Computed values

BiXeF$_9$ in No. 2; r²SCAN+rVV10; mean Bader effective charge Q$_B$ of Bi: 3.00 e; mean Bader effective charge Q$_B$ of Xe: 2.38 e; mean Bader effective charge Q$_B$ of F: -0.60 e
SrAu$_2$Br$_8$ in No. 97; r²SCAN+rVV10; mean Bader effective charge Q$_B$ of Sr: 1.60 e; mean Bader effective charge Q$_B$ of Au: 0.57 e; mean Bader effective charge Q$_B$ of Br: -0.34 e
Rh$_5$Zn$_2$Al in No. 139; r2SCAN meta-GGA; mean Bader effective charge Q$_B$ of Rh: -0.57 e; mean Bader effective charge Q$_B$ of Zn: 0.40 e; mean Bader effective charge Q$_B$ of Al: 2.04 e
C$_{20}$H$_{14}$F$_4$N$_4$O$_2$ in No. 2; r²SCAN+rVV10; mean Bader effective charge Q$_B$ of C: 0.42 e; mean Bader effective charge Q$_B$ of H: 0.14 e; mean Bader effective charge Q$_B$ of O: -1.24 e; mean Bader effective charge Q$_B$ of N: -1.29 e; mean Bader effective charge Q$_B$ of F: -0.68 e
Zr$_2$Fe$_3$Co in No. 194; r2SCAN meta-GGA; mean Bader effective charge Q$_B$ of Zr: 1.33 e; mean Bader effective charge Q$_B$ of Fe: -0.60 e; mean Bader effective charge Q$_B$ of Co: -0.87 e
C$_{12}$H$_{10}$CoN$_8$ in No. 2; r²SCAN+rVV10; mean Bader effective charge Q$_B$ of Co: 1.34 e; mean Bader effective charge Q$_B$ of C: 0.16 e; mean Bader effective charge Q$_B$ of N: -0.51 e; mean Bader effective charge Q$_B$ of H: 0.08 e
La$_3$IrC$_4$ in No. 12; r2SCAN meta-GGA; mean Bader effective charge Q$_B$ of La: 1.51 e; mean Bader effective charge Q$_B$ of Ir: -0.67 e; mean Bader effective charge Q$_B$ of C: -0.97 e
La$_2$MnPt$_4$Ge$_3$ in No. 115; r2SCAN meta-GGA; mean Bader effective charge Q$_B$ of La: 1.65 e; mean Bader effective charge Q$_B$ of Mn: 0.79 e; mean Bader effective charge Q$_B$ of Pt: -1.19 e; mean Bader effective charge Q$_B$ of Ge: 0.22 e
La$_2$MgPd$_3$Zn$_4$ in No. 115; r2SCAN meta-GGA; mean Bader effective charge Q$_B$ of La: 1.52 e; mean Bader effective charge Q$_B$ of Mg: 1.47 e; mean Bader effective charge Q$_B$ of Pd: -1.15 e; mean Bader effective charge Q$_B$ of Zn: -0.26 e
Ba$_2$S$_3$ in No. 8; r²SCAN+rVV10; mean Bader effective charge Q$_B$ of Ba: 1.48 e; mean Bader effective charge Q$_B$ of S: -0.98 e
Pd$_2$ZnIn in No. 123; r2SCAN meta-GGA; mean Bader effective charge Q$_B$ of Pd: -0.54 e; mean Bader effective charge Q$_B$ of Zn: 0.47 e; mean Bader effective charge Q$_B$ of In: 0.61 e
Sr$_4$Au$_3$Bi in No. 139; r2SCAN meta-GGA; mean Bader effective charge Q$_B$ of Sr: 1.37 e; mean Bader effective charge Q$_B$ of Au: -1.32 e; mean Bader effective charge Q$_B$ of Bi: -1.55 e
La$_5$NiGe$_3$ in No. 193; r2SCAN meta-GGA; mean Bader effective charge Q$_B$ of La: 1.33 e; mean Bader effective charge Q$_B$ of Ni: -1.19 e; mean Bader effective charge Q$_B$ of Ge: -1.82 e
DyCuS$_2$ in No. 62; r2SCAN meta-GGA; mean Bader effective charge Q$_B$ of Dy: 1.94 e; mean Bader effective charge Q$_B$ of Cu: 0.49 e; mean Bader effective charge Q$_B$ of S: -1.22 e
NaAsI3 in C2/m; r²SCAN+rVV10; mean Bader effective charge Q$_B$ of Na: 0.86 e; mean Bader effective charge Q$_B$ of As: 0.39 e; mean Bader effective charge Q$_B$ of I: -0.42 e
C$_8$H$_{18}$BrLiN$_2$O$_4$ in No. 43; r²SCAN+rVV10; mean Bader effective charge Q$_B$ of Li: 0.91 e; mean Bader effective charge Q$_B$ of C: 0.62 e; mean Bader effective charge Q$_B$ of O: -1.32 e; mean Bader effective charge Q$_B$ of N: -1.10 e; mean Bader effective charge Q$_B$ of H: 0.13 e; mean Bader effective charge Q$_B$ of Br: -0.77 e
Rb$_2$TaPo$_3$O$_{12}$ in No. 166; r2SCAN meta-GGA; mean Bader effective charge Q$_B$ of Rb: 0.92 e; mean Bader effective charge Q$_B$ of Ta: 3.04 e; mean Bader effective charge Q$_B$ of Po: 2.95 e; mean Bader effective charge Q$_B$ of O: -1.15 e
Mg$_4$Rh$_3$ in No. 139; r2SCAN meta-GGA; mean Bader effective charge Q$_B$ of Mg: 1.53 e; mean Bader effective charge Q$_B$ of Rh: -2.04 e
Sc$_6$PdGa$_3$ in No. 11; r2SCAN meta-GGA; mean Bader effective charge Q$_B$ of Sc: 1.31 e; mean Bader effective charge Q$_B$ of Pd: -2.35 e; mean Bader effective charge Q$_B$ of Ga: -1.84 e
BaMgNiF$_7$ in No. 14; r²SCAN+U; mean Bader effective charge Q$_B$ of Ba: 1.77 e; mean Bader effective charge Q$_B$ of Mg: 1.79 e; mean Bader effective charge Q$_B$ of Ni: 1.75 e; mean Bader effective charge Q$_B$ of F: -0.76 e
Ti5Te in Cmmm; r2SCAN meta-GGA; mean Bader effective charge Q$_B$ of Ti: 0.36 e; mean Bader effective charge Q$_B$ of Te: -1.61 e
Ce$_4$O$_4$I$_3$Br in No. 99; r²SCAN+rVV10; mean Bader effective charge Q$_B$ of Ce: 2.04 e; mean Bader effective charge Q$_B$ of O: -1.33 e; mean Bader effective charge Q$_B$ of I: -0.69 e; mean Bader effective charge Q$_B$ of Br: -0.75 e
KNa$_5$Be$_8$O$_{11}$ in No. 2; r2SCAN meta-GGA; mean Bader effective charge Q$_B$ of K: 0.83 e; mean Bader effective charge Q$_B$ of Na: 0.88 e; mean Bader effective charge Q$_B$ of Be: 1.74 e; mean Bader effective charge Q$_B$ of O: -1.74 e
NaLaCu2F8 in I422; r²SCAN+U; mean Bader effective charge Q$_B$ of Na: 0.92 e; mean Bader effective charge Q$_B$ of La: 2.39 e; mean Bader effective charge Q$_B$ of Cu: 1.41 e; mean Bader effective charge Q$_B$ of F: -0.77 e
Ca$_2$CuBe$_2$P$_3$ in No. 194; r2SCAN meta-GGA; mean Bader effective charge Q$_B$ of Ca: 1.43 e; mean Bader effective charge Q$_B$ of Cu: -0.12 e; mean Bader effective charge Q$_B$ of Be: 1.60 e; mean Bader effective charge Q$_B$ of P: -1.98 e
Hf2Zr2C3 in C2/m; r2SCAN meta-GGA; mean Bader effective charge Q$_B$ of Hf: 1.73 e; mean Bader effective charge Q$_B$ of Zr: 1.54 e; mean Bader effective charge Q$_B$ of C: -2.19 e
Sc$_2$CoNiAl in No. 44; r2SCAN meta-GGA; mean Bader effective charge Q$_B$ of Sc: 1.49 e; mean Bader effective charge Q$_B$ of Co: -1.99 e; mean Bader effective charge Q$_B$ of Ni: -1.86 e; mean Bader effective charge Q$_B$ of Al: 0.88 e
AgPaS$_3$ in No. 26; r2SCAN meta-GGA; mean Bader effective charge Q$_B$ of Ag: 0.50 e; mean Bader effective charge Q$_B$ of Pa: 2.28 e; mean Bader effective charge Q$_B$ of S: -0.93 e
TaPd$_2$Au$_2$ in No. 12; r2SCAN meta-GGA; mean Bader effective charge Q$_B$ of Ta: 1.68 e; mean Bader effective charge Q$_B$ of Pd: -0.33 e; mean Bader effective charge Q$_B$ of Au: -0.51 e
YIrC$_2$ in No. 38; r2SCAN meta-GGA; mean Bader effective charge Q$_B$ of Y: 1.92 e; mean Bader effective charge Q$_B$ of Ir: -0.34 e; mean Bader effective charge Q$_B$ of C: -0.79 e
BaY2Mg9 in R-3m; r2SCAN meta-GGA; mean Bader effective charge Q$_B$ of Ba: 1.02 e; mean Bader effective charge Q$_B$ of Y: 1.17 e; mean Bader effective charge Q$_B$ of Mg: -0.37 e
La$_2$AgIn$_8$ in No. 123; r2SCAN meta-GGA; mean Bader effective charge Q$_B$ of La: 1.24 e; mean Bader effective charge Q$_B$ of Ag: -0.56 e; mean Bader effective charge Q$_B$ of In: -0.24 e